Calculated properties

| Formula | Space group | Case | Method | Remark | E$_{bind}$ (single O interstitial) [eV] | Relaxation volume of one O interstitial [Å3] | Change in total magnetic moment of the cell on adding one O atom [μB] |
|---|---|---|---|---|---|---|---|
| orthorhombic ZrIrPt | Pnma | interstitial oxygen ($\mathrm{O_{i}}$) | r²SCAN | - | 1.99 | 8.9 | 0.00 |
| monoclinic La$_3$GdO$_6$ | Pm | native oxygen interstitial ($\mathrm{O_{i}}$) | r²SCAN | - | 0.06 | 16.5 | 0.00 |
| tetragonal ZrPtAu | I4mm | interstitial oxygen ($\mathrm{O_{i}}$) | r²SCAN | - | 0.94 | 11.3 | 0.00 |
| delafossite NdCuO$_2$ | - | native oxygen interstitial ($\mathrm{O_{i}}$) | r²SCAN | 4f moments left out | 0.96 | -3.3 | 0.00 |